Computed values

Compound	Symmetry	Case	Theory	Remark	Result
Cs2VF4	I4/mmm	(001) surface, 7.3 Å film	vdW-DF-C09	not the ground state	ionization energy 0.41 eV
Zr$_{4}$AlC$_{3}$	P6$_{3}$/mmc	neutral native zirconium interstitial, 48-atom host supercell, chemical potentials taken from the elemental phases	SevenNet-0 (machine-learned potential)	-	formation enthalpy 0.46 eV
BaCo2F6	P-31m	(11-20) surface, 8.0 Å film	r2SCAN+rVV10	-	ionization energy 5.34 eV
B2 CoFe	Pm-3m	Cd substituting for Fe, 1 in 16	PBEsol	-	substitutional energy 1.05 eV
potassium calcium bromide (KCaBr$_{3}$)	R-3	(11-20) surface plane, 7.6-Å-thick slab	PBEsol	-	conduction band minimum below the vacuum level 2.39 eV
NiGeO$_{3}$(11-20)	R-3	9.9-Å-thick slab	r2SCAN+rVV10	-	computed energy band gap 1.63 eV
CrMo$_{3}$C$_{2}$N$_{2}$	P3m1	neutral molybdenum-site vacancy (next to 6 C), 32-atom host supercell, chemical potentials taken from the elemental phases	r2SCAN	-	formation enthalpy 4.13 eV
Hf2IrAl3	P63/mmc	-	PBEsol	without LO-TO splitting	highest phonon wavenumber at q = 0 (without LO–TO splitting) 497 1/cm
Sr$_{2}$Ni$_{4}$Mg$_{5}$Zn	Cmmm	-	PET-OMat-S (machine-learned potential)	-	bulk modulus K 51 GPa
CaAl$_{2}$Se$_{4}$	-	slab cut parallel to the (100) plane, film thickness ~7 Å, plane indexed on the ordered lattice, S replacing the outermost Se atoms	HISS	-	ionization energy 7.40 eV
CDP (CsH$_{2}$PO$_{4}$)	Fdd2	-	r2SCAN	doubtful	directionally averaged hole effective mass (harmonic mean) 5.093 m_e
NiPtCu$_{6}$	P4/mmm	-	r2SCAN	-	cell volume per atom 11.9 Å^3/atom
TiNbAl$_{6}$	C2/m	-	PET-OMat-S (machine-learned potential)	-	cell volume per atom 15.9 Å^3/atom
Sb$_{3}$AsS$_{6}$	P2$_{1}$/m	-	SevenNet-l3i5+D3(BJ) (machine-learned potential)	-	formation energy from the elements -0.30 eV per atom
Cr$_{3}$CN	Cmcm	-	PBEsol	-	cell volume per atom 8.5 Å^3/atom
WPt12	Im-3	(001) surface, 3.7 Å film	r2SCAN	-	surface energy σ 2.09 J/m²
In$_{2}$Al$_{2}$As$_{2}$PSb	Cm	-	r2SCAN+SOC	-	cell volume per atom 26.3 Å^3/atom
La$_{2}$ScIr$_{4}$Ga$_{3}$	C222	barium substitutional on lanthanum, 1 out of 6	r2SCAN	-	lattice constant a 6.028 Å; lattice parameter b 6.031 Å; unit cell dimension c 10.84 Å; average distance from the dopant site to its 17 nearest neighbors 3.420 Å; volumetric strain based on volume per atom 0.865 %
AgZn$_{2}$InTe$_{4}$	I-42m	copper substitutional on zinc, 1 out of 8	HSE06	doubtful: it includes the strain energy of another functional's geometry	substitutional energy 1.38 eV
In$_{3}$Ga$_{3}$N$_{2}$As$_{4}$	Cm	oxygen substitutional on nitrogen, 1 out of 6	r2SCAN	doubtful	substitutional energy -1.93 eV
Ta$_{2}$NbW$_{5}$	P-4m2	titanium substitutional on niobium, 1 out of 4	r2SCAN+SOC	-	density of states within about 0.4 eV of the Fermi energy 0.590 states/eV per atom
γ-indium(II) selenide	-	hafnium substitutional on indium (site 2 of 2), 1 out of 14	r2SCAN+D3(BJ)	-	lattice constant a 4.059 Å; unit cell dimension c 24.55 Å; average distance from the dopant site to its 4 nearest neighbors 2.619 Å; volumetric strain based on volume per atom -1.235 %
Y3In3Se2S4	P1	-	LDA	-	computed energy band gap 0.54 eV
Rh$_{4}$GaAl$_{3}$	P4/mmm	-	PBEsol+DMFT	-	computed energy band gap 0.00 eV
In$_{3}$Al$_{2}$AsSb$_{4}$	Imm2	neutral aluminum-site vacancy (next to 2 As and 2 Sb), supercell of 30 atoms	r2SCAN+D4	doubtful: the moment doesn't fit the electron count, so bands are partly filled on this k-mesh	total spin magnetic moment of the cell 1.115 Bohr magnetons; highest spin magnetic moment among all atomic sites 0.199 Bohr magnetons
In2Ga4PAs5	P3m1	Ge substituting for In (next to 1 As and 3 P), 1 in 8	HSE06	-	computed width of the largest electronic gap close to E$_{F}$ 0.370 eV; computed HOMO-LUMO energy gap ΔE$_{HL}$ 0.000 eV
CuGaBr$_{4}$	I-4	neutral gallium-site vacancy, 30-atom host supercell, chemical potentials taken from the elemental phases	PET-OMat-S (machine-learned potential)	-	formation enthalpy 4.10 eV
TaNbNi$_{2}$Al$_{4}$	Cm	zirconium substitutional on tantalum, 1 out of 4	r2SCAN+SOC	doubtful: it includes the strain energy of another functional's geometry	substitutional energy -0.83 eV
Hf$_{2}$SSe$_{3}$	P2/m	-	LDA	-	directionally averaged hole effective mass (harmonic mean) 0.250 m_e
Y2PtTe	R3m	-	PBEsol	-	θ$_{D}$ from elastic constants 230.1 K
Pt$_{2}$AuCu	P6$_{3}$/mmc	-	PBEsol	-	elastic constant C$_{33}$ 310.9 GPa; elastic constant C$_{44}$ 36.51 GPa; isotropic Poisson ratio (VRH) 0.370; v$_{L}$ (polycrystal) 4.126 km s⁻¹; transverse wave speed c$_{T}$ in a polycrystalline solid 1.876 km s⁻¹; θ$_{D}$ from elastic constants 256.9 K
Ru$_{2}$Rh$_{3}$CoAl$_{6}$	I4/mmm	-	LAK	doubtful	density of states within about 0.4 eV of the Fermi energy 0.243 states/eV per atom